Computed values

formula & system & method & remark & orders of magnitude in uptake-rate ratio, TiN(100) over SiO2, at 150 °C \\
\hline
bare TiN(100) vs. amorphous SiO2 (4.1 OH nm⁻²) & initial uptake of tricarbonyl(trimethylenemethane)ruthenium after the inhibitor butanethiol (100 Pa; a full layer wherever it stays), precursor at 10 Pa & transition-state theory on r2SCAN+rVV10 (no better than guessing on published processes) & this method missed its lab check on sticking probabilities; first steps on ideal surfaces, not a film's selectivity; one patch of a glass that a learned potential made; the reference surface relaxed to a lower form; the slab has a lower form; this approach missed its lab check on selectivity; uptake on TiN(100) may be too low & -55.8 \\